* (101) face of α-cristobalite (SiO2) bearing 4.9 single silanols (≡Si–OH) per square nanometre, reaction O-Zr(NMe2)3* + N2H4 → O-Zr(NMe2)2(NHNH2)* + HNMe2 (co-reactant's ligand exchange; following O-H* + Zr(NMe2)4 → O-Zr(NMe2)3* + HNMe2; the grafted Zr is bonded to one O and one OH of the surface), 1.63 nm² cell: transition-state theory on r²SCAN+rVV10 (remark: this method missed its lab check on barriers; a barrierless path may exist; the starting surface has a lower form) lg(k/s⁻¹) for passage over the barrier from the adsorbed state at 100 °C 5.7, lg(k/s⁻¹) for passage over the barrier from the adsorbed state at 200 °C 7.3, lg(k/s⁻¹) for passage over the barrier from the adsorbed state at 300 °C 8.3, lg(k/s⁻¹) for passage over the barrier from the adsorbed state at 400 °C 9.0
* otherwise clean GaN(10-10), reaction B(C2H5)3(g) + NH2* → NH(B(C2H5)2)* + C2H6(g) (exchange with a surface group; the two bonds swap partners) at a surface Ga atom, a neighbouring N bears H, 1.32 nm² cell: transition-state theory on HSE06-D3(BJ)//r²SCAN+rVV10 (remark: not checked against measurements) log10(k/s⁻¹) from an intermediate at 700 °C 7.1, log10(k/s⁻¹) from an intermediate at 900 °C 8.1, log10(k/s⁻¹) from an intermediate at 1100 °C 8.9
* H-terminated Si(110) (one H per surface Si atom), etch step (*Si)(*SiH)2SiH + H2O(g) + NH3(g) → (*Si)(*SiH)2Si(OH) + H2(g) + NH3(g) (H2O replacing H, with NH3 as the proton's relay), 1.25 nm² cell: transition-state theory on HSE06-D3(BJ)//r²SCAN+rVV10 with a ωB97M-V cluster correction (remark: r2SCAN+rVV10 missed its lab check on barriers) log10 of the rate constant in s⁻¹ for passage from the adsorbed state through the TS at 25 °C -9.8, log10 of the rate constant in s⁻¹ for passage from the adsorbed state through the TS at 250 °C -1.4, log10 of the rate constant in s⁻¹ for passage from the adsorbed state through the TS at 600 °C 2.9
* hydroxylated monoclinic HfO2(-111) surface bearing 2.3 terminal OH and 2.3 bridging OH per nm², reaction O-H* + ZrI4 → O-ZrI3* + HI (first ligand exchange), 1.31 nm² cell: transition-state theory on r²SCAN+rVV10 (remark: this method missed its lab check on barriers; other bonds change too) lg k (k in s⁻¹) from the initial state at 100 °C -3.1, lg k (k in s⁻¹) from the initial state at 200 °C 0.2, lg k (k in s⁻¹) from the initial state at 300 °C 2.3, lg k (k in s⁻¹) from the initial state at 400 °C 3.8
* 2×1-reconstructed Ge(001), otherwise H-terminated, reaction Ga(CH3)2* + H* → GaCH3* + CH4(g) (elimination from an adsorbed fragment; the group's CH3 leaves with the other site's H) at the two atoms of one dimer (Ge-Ga(CH3)2 and Ge-H), 2.56 nm² cell: transition-state theory on ωB97M-V//r²SCAN+rVV10 (remark: not checked against measurements) base-10 logarithm of the barrier-crossing rate constant in s⁻¹ at 300 °C -5.5, base-10 logarithm of the barrier-crossing rate constant in s⁻¹ at 400 °C -2.9, base-10 logarithm of the barrier-crossing rate constant in s⁻¹ at 500 °C -0.9
* clean Si(001)-(2×1), reaction SnH4(g) → SnH3* + H* (dissociative adsorption) at neighbouring atoms of two dimers in one row (bare Ge and bare Ge), 2.36 nm² cell: transition-state theory on rev-vdW-DF2//r²SCAN+rVV10 (remark: r2SCAN+rVV10 missed its lab check on barriers; a barrierless path may exist; a state with two lone dangling bonds may have a lower, spin-polarized form) common logarithm of the rate constant in s⁻¹ for the adsorbed reactant to cross the barrier at 400 °C 9.4, common logarithm of the rate constant in s⁻¹ for the adsorbed reactant to cross the barrier at 600 °C 9.9
* hydroxylated α-Al2O3(0001), with 15.3 bridging OH per nm², reaction O-H* + NbF5 → O-NbF4* + HF (first ligand exchange), 1.37 nm² cell: transition-state theory on RPBE//r²SCAN+rVV10 (remark: r2SCAN+rVV10 missed its lab check on barriers; other bonds change too) lg(k/s⁻¹) for passage over the barrier from the adsorbed state at 100 °C -1.4, lg(k/s⁻¹) for passage over the barrier from the adsorbed state at 200 °C 1.4, lg(k/s⁻¹) for passage over the barrier from the adsorbed state at 300 °C 3.2, lg(k/s⁻¹) for passage over the barrier from the adsorbed state at 400 °C 4.4
* β-Si3N4(0001) terminated with 6.0 NH2 and 6.0 NH groups per nm², reaction N-AlMe(OiPr)* + N2H4 → N-Al(OiPr)(NHNH2)* + CH4 (co-reactant's ligand exchange; following N-H* + AlMe2(OiPr) → N-AlMe(OiPr)* + CH4; the grafted Al is bonded to one N and two NH2 of the surface), 1.50 nm² cell: transition-state theory on rev-vdW-DF2//r²SCAN+rVV10 (remark: r2SCAN+rVV10 missed its lab check on barriers; a lower path may exist) lg(k/s⁻¹) for passage over the barrier from the adsorbed state at 300 °C 3.4, lg(k/s⁻¹) for passage over the barrier from the adsorbed state at 400 °C 4.9